r2SCAN ΔSCF on r2SCAN+rVV10 geometries predicts that a surface P atom (bonded to H and 3 In; 0.4 Å below the adsorbate-free surface's top heavy atom) beside the adsorbed product of the step H2S → SH* + H* (H2S dissociates at a bond to H) on bare (110) face of InP (adsorption density 0.68 nm⁻²) (remark: its lab check passed, but had no case like this; the product may have lower forms) has a BE(P 2p3/2) relative to E_vac of the surface prior to adsorption (single-line experimental calibration) of 134.05 eV, a P 2p3/2 chemical shift referenced to the substrate's own P 2p3/2 line of 0.73 eV, a P 2p3/2 CLS in the initial-state approximation, relative to the substrate peak of 0.26 eV and a P 2p3/2 final-state shift vs. the substrate line of 0.47 eV.